Calculated properties

| Crystal | Space group | Case | Theory | Remark | Isotropic ⁷³Ge hyperfine coupling a [MHz] | Axial ⁷³Ge hyperfine coupling b (A∥ = a + 2b) [MHz] |
|---|---|---|---|---|---|---|
| diamond-cubic Ge | Fd-3m | C on Ge's site next to a vacancy of Ge, at the measured lattice, charge -1, spin 1/2, about Cs symmetry, nucleus: Ge with 4 Ge at 2.45 Å, 6.42 Å from the atom with the most spin, mean of 2 alike | PBEsol on HSE06 geometries | sensitive to the k-mesh; the isotropic part lacks core polarization | -1.15 | -0.71 |